Simulation summary

[HSE12s] LaNiO6I [P312], (11-20) surface, 7.8 Å film: ionization potential (IP) = 6.88 eV
[N12] Al8Ru, (100) thin film, about 13 Å thick ({110} on the underlying cubic axes), with Ga for the outermost Al: work function = 3.87 eV
[B3LYP] Mg4SeTe7Zn4 [Pmm2]: Voigt–Reuss–Hill shear modulus = 18.83 GPa, E_Hill = 48.65 GPa, maximum phonon frequency at Γ (simulation cell) = 295.1 cm⁻¹, Poisson's ratio ν_H in the Hill approximation = 0.292, speed of sound (longitudinal, polycrystalline) = 3.830 km/s, transverse sound velocity v_t of the polycrystalline aggregate = 2.077 km/s
[MACE-MPA-0 (machine-learned potential)] Co3Ti2Y [P4/mmm], (110) facet, 6.3 Å film: surface energy σ = 1.38 J/m2